First-principles data

- ordered AlSb0.5As0.5 [P-4m2, no. 115], Ru interstitial defect (Ru_i), alloy with an ordered atomic arrangement: r2SCAN+rVV10 with HSE06 band edges (remark: a lower state may be missing) lowest charge state that is stable 0.00 e
- zinc-blende CdTe [F-43m], Pb on Cd's site: hybrid DFT (HSE06) (remark: a further charge may be stable) lowest charge state that is stable 0.00 e
- wurtzite BeO, P atom occupying a Be lattice site (PBe): hybrid DFT (HSE06) lowest charge state that is stable -5 e
- luzonite Ga3AlAs4 [P-43m], P on Ga's site, an ordered alloy: hybrid DFT (HSE06) (remark: a charge may not be stable) lowest charge state that is stable -1 e
- ordered In0.5Al0.5P [P-4m2, no. 115], Si interstitial defect (Si_i): hybrid DFT (HSE06) (remark: a lower state may be missing; a charge may not be stable; this method missed its lab check) lowest charge state that is stable -2 e
- 3R-MoS2 [R3m, no. 160], Ce atom occupying a Mo lattice site (CeMo): hybrid DFT (HSE06) (remark: a further charge may be stable; not checked against measurements) lowest charge state that is stable -2 e